{"compound": "ZnMg2O3", "system": "(10-10) slab, parent-cubic {211} orientation, with a thickness of about 10 Å", "method": "PBE+D3", "CBM depth below vacuum [eV]": 3.99}
{"compound": "Cu2Sb", "space_group": "P4/nmm", "system": "(100) surface, 9.9 Å film", "method": "PET-MAD-S 1.6 (machine-learned potential)", "E_surf [J m-2]": 0.93}
{"compound": "PbCaI4", "space_group": "P2/m", "method": "PBEsol+D3(BJ)", "volume [A^3/atom]": 36.6}
{"compound": "Ta2W2S3Te3Se2", "space_group": "P3m1", "method": "r2SCAN", "calculated electronic band gap [eV]": 0.00}
{"compound": "Zn2Cd2Se3Te", "space_group": "Pmm2", "system": "Sb-for-Se substitution (Sb_Se) (site 2 of 2), 1 out of 12", "method": "optB88-vdW", "remark": "doubtful: it includes the strain energy of another functional's geometry", "ΔE_sub [eV]": 2.13}
{"compound": "GeSb2Te4 (GST124)", "space_group": "R-3m", "system": "neutral native Te interstitial (Te_i), supercell size: 28 atoms, reference: pure elements", "method": "r2SCAN", "remark": "doubtful: it includes the strain energy of another functional's geometry", "formation energy [eV]": 2.52}
{"compound": "rock-salt BaTe", "space_group": "Fm-3m", "system": "(110) surface, 19.7 Å film", "method": "HSE06", "calculated electronic band gap [eV]": 1.94}
{"compound": "ordered GaSe0.5S0.5", "space_group": "R3m", "method": "PBE+D3", "calculated widest gap in the density of states around E_F [eV]": 1.035, "calculated ε(lowest unoccupied) − ε(highest occupied) [eV]": 1.035}
{"compound": "ordered Rb0.5Li0.5F(001) surface", "space_group": "C2/c", "system": "7.7 Å slab", "method": "HSE06@PBE", "valence band maximum below the vacuum level [eV]": 7.83}
{"compound": "TaNbAsP", "space_group": "Imm2", "method": "PET-OMat-S (machine-learned potential)", "bulk modulus B_0 [GPa]": 182}
{"compound": "Ga3AsSb2", "space_group": "P3m1", "system": "Se substituting for Sb (site 2 of 2), 1 in 8", "method": "WC", "average DOS within approximately ±0.4 eV of the Fermi level [states/eV per atom]": 0.117}
{"compound": "AlB3P2As2", "space_group": "R3m", "system": "Ge-for-As substitution (Ge_As) (3-fold site), 1 out of 8", "method": "PBEsol", "remark": "doubtful: it includes the strain energy of another functional's geometry", "ΔE_sub [eV]": 0.51}
{"compound": "clinocervantite (antimony tetroxide)", "system": "(110)-oriented surface, 10.1 Å slab", "method": "PBEsol", "E_surf [J m-2]": 1.35}
{"compound": "CoFeSi4", "space_group": "R-3m", "method": "r2SCAN", "ΔE_f [eV per atom]": -0.24}
{"compound": "Ge7Si5", "space_group": "P3m1", "system": "neutral Ge vacancy defect (v_Ge) (site 2 of 7), 48 atoms/cell", "method": "r2SCAN", "remark": "doubtful: the moment doesn't fit the electron count, so bands are partly filled on this k-mesh", "calculated ε(lowest unoccupied) − ε(highest occupied) [eV]": 0.000}
{"compound": "BiSbSe2Te", "space_group": "R3m", "system": "nanosheet, 2 layers thick", "method": "PBE+D3(BJ)", "valence band maximum below the vacuum level [eV]": 5.30}
{"compound": "ZrSSe(110) surface", "space_group": "Imma", "system": "10.7 Å slab", "method": "RPBE", "valence band maximum below the vacuum level [eV]": 5.60}
{"compound": "GeSb4Te4", "space_group": "P-3m1", "method": "PBE", "unit-cell parameter a [Å]": 4.330, "cell length c [Å]": 17.58}
{"compound": "Ba3AlAs3", "space_group": "Cmce", "system": "Cs substituting for Ba (7-fold site), 1 in 12", "method": "PBEsol", "unit-cell parameter a [Å]": 19.81, "cell parameter along the b axis [Å]": 6.827, "cell length c [Å]": 13.26, "average bond length at the dopant site (7 nearest neighbors) [Å]": 3.511, "ΔV_atom/V_atom [%]": 0.965}
{"compound": "Zn2Cu3(001) surface", "space_group": "Immm", "system": "20.0 Å slab", "method": "PBEsol", "remark": "doubtful: it includes the strain energy of another functional's geometry", "E_surf [J m-2]": 1.75}
{"compound": "trigonal lithium hexafluorozirconate", "system": "neutral Li vacancy defect (v_Li), 27 atoms/cell", "method": "PBEsol", "cell spin magnetic moment [μB]": 0.999, "maximum local spin moment [μB]": 0.082}
{"compound": "BiPTa2O4S4", "space_group": "Cm", "method": "PBE+D3(BJ)", "unit-cell parameter a [Å]": 10.85, "cell parameter along the b axis [Å]": 6.730, "cell length c [Å]": 6.893, "mass density [g cm⁻³]": 5.929, "average nearest-neighbor distance ⟨d_NN⟩ [Å]": 2.060, "lattice angle β of the conventional cell [degrees]": 117.9}
{"compound": "ZrAl3", "space_group": "C2/m", "system": "Ta substituting for Zr, 1 in 8", "method": "PBE", "average DOS within approximately ±0.4 eV of the Fermi level [states/eV per atom]": 0.279}
{"compound": "Mo3SeS5", "system": "nanosheet", "method": "WC", "remark": "doubtful", "CBM depth below vacuum [eV]": 4.35}
{"compound": "ScInN2", "space_group": "C2/m", "method": "PBEsol", "unit-cell parameter a [Å]": 14.11, "cell parameter along the b axis [Å]": 3.248, "cell length c [Å]": 6.407, "mass density [g cm⁻³]": 6.558, "average nearest-neighbor distance ⟨d_NN⟩ [Å]": 2.247, "lattice angle β of the conventional cell [degrees]": 103.6}
{"compound": "Ti2PtPdSi2", "space_group": "Pmn21", "system": "(100) surface, 3.8 Å film", "method": "PBE", "E_surf [J m-2]": 1.99}
{"compound": "theta-alumina(100) surface", "system": "5.8 Å slab", "method": "r2SCAN", "valence band maximum below the vacuum level [eV]": 7.31}
{"compound": "Sn2TiSe6", "space_group": "P-3m1", "system": "Bi-for-Sn substitution (Bi_Sn), 1 out of 8", "method": "PBE+D3(BJ)", "calculated ε(lowest unoccupied) − ε(highest occupied) [eV]": 0.000}
{"compound": "AlGaInP3", "space_group": "P3m1", "system": "neutral Ga-on-P antisite defect (Ga_P) (next to 1 Al and 3 Ga), supercell size: 24 atoms, reference: pure elements", "method": "PBEsol", "remark": "doubtful", "formation energy [eV]": 2.32}
{"compound": "Ga6PAs5", "space_group": "P3m1", "method": "LDA", "calculated widest gap in the density of states around E_F [eV]": 0.382, "calculated ε(lowest unoccupied) − ε(highest occupied) [eV]": 0.382}
{"compound": "SeS3", "space_group": "Im-3m", "method": "PBEsol+D3(BJ)", "remark": "doubtful: the cell and its end members may not have kept one structure", "ΔH_mix from the Pm-3m end members Se and S [meV/atom]": 7.589}
{"compound": "GeSc2Te4(100) surface", "space_group": "I-4m2", "system": "8.7 Å slab", "method": "SCAN", "calculated electronic band gap [eV]": 0.56}